Simulation summary

- TaRu2Al5 (I4/mmm), at 6 GPa: PET-OMAD-S (machine-learned potential) elastic stiffness coefficient c44 104.7 GPa, VRH Poisson's ratio 0.262, isotropic aggregate V_P 6.329 km s⁻¹, transverse wave speed c_T in a polycrystalline solid 3.593 km s⁻¹, Debye temperature derived from elastic moduli 491.6 K
- Al5Sb4As (R-3m): PET-OMAD-S (machine-learned potential) elastic stiffness coefficient c44 43.34 GPa, VRH Poisson's ratio 0.317, isotropic aggregate V_P 4.404 km s⁻¹, transverse wave speed c_T in a polycrystalline solid 2.280 km s⁻¹, Debye temperature derived from elastic moduli 271.5 K
- Pd2Pt3Ni2 (I4mm): EAM (force field) elastic stiffness coefficient c44 85.08 GPa, VRH Poisson's ratio 0.375, isotropic aggregate V_P 4.298 km s⁻¹, transverse wave speed c_T in a polycrystalline solid 1.922 km s⁻¹, Debye temperature derived from elastic moduli 269.9 K
- Co3Pd2Pt3 (P3m1): EAM (force field) elastic stiffness coefficient c44 49.41 GPa, VRH Poisson's ratio 0.377, isotropic aggregate V_P 4.442 km s⁻¹, transverse wave speed c_T in a polycrystalline solid 1.974 km s⁻¹, Debye temperature derived from elastic moduli 279.4 K
- Rh2Cd3 (P-3m1): MACE-MPA-0 (machine-learned potential) elastic stiffness coefficient c44 23.54 GPa, VRH Poisson's ratio 0.371, isotropic aggregate V_P 3.640 km s⁻¹, transverse wave speed c_T in a polycrystalline solid 1.646 km s⁻¹, Debye temperature derived from elastic moduli 203.8 K
- TaCu5 (P4/mmm): MACE-MPA-0 (machine-learned potential) elastic stiffness coefficient c44 85.90 GPa, VRH Poisson's ratio 0.340, isotropic aggregate V_P 4.219 km s⁻¹, transverse wave speed c_T in a polycrystalline solid 2.076 km s⁻¹, Debye temperature derived from elastic moduli 295.0 K
- Ga7PAs4Sb2 (R3m): PET-MAD-S 1.6 (machine-learned potential) elastic stiffness coefficient c44 34.21 GPa, VRH Poisson's ratio 0.240, H_V (empirical estimate) 5.720 GPa, isotropic aggregate V_P 4.607 km s⁻¹, transverse wave speed c_T in a polycrystalline solid 2.693 km s⁻¹, Debye temperature derived from elastic moduli 307.7 K
- InMgTiCl6 (P312): DFT (PBEsol) elastic stiffness coefficient c44 9.12 GPa, largest atomic spin magnetic moment 0.766 μB, VRH Poisson's ratio 0.316, isotropic aggregate V_P 3.436 km s⁻¹, transverse wave speed c_T in a polycrystalline solid 1.782 km s⁻¹, Debye temperature derived from elastic moduli 199.7 K